am-InGaZnO$_4$, Ga atom (neighbours O at 1.83, 1.85, 1.86 and 1.87 Å; nearest metal Zn at 3.08 Å; 2.39 Å from the defect) at interstitial H (charge 0; as H on metal; nearest metals Zn at 1.7 Å, Ga at 2.4 Å, In at 2.7 Å, Zn at 2.8 Å and Ga at 2.9 Å); HSE06 on r²SCAN geometries (remark: a learned potential made the glass; the structure isn't a minimum in HSE06; this form is never the stable one in HSE06); N$_s$↑ − N$_s$↓ in the atom's PAW sphere: -0.002 electrons; p-electron spin moment of the atom within its PAW sphere: -0.004 electrons; d-orbital spin population in the atom's PAW sphere: 0.000 electrons